Calculated properties

r2SCAN run on InGa4P3Sb2 (space group R3m) finished: lattice constant a = 4.116 Å, lattice constant c = 50.51 Å, density = 4.908 g/cm³, mean distance to the nearest neighbour = 2.465 Å, shortest distance from Sb to its first shell of neighbours = 2.574 Å, longest distance from Sb to its first shell of neighbours = 2.654 Å
r2SCAN run on tetragonal Cs4TlCl5 (space group I4) finished: lattice constant a = 10.86 Å, lattice constant c = 6.957 Å, density = 3.695 g/cm³, mean distance to the nearest neighbour = 3.287 Å, mean distance from Cl to its nearest neighbour = 3.227 Å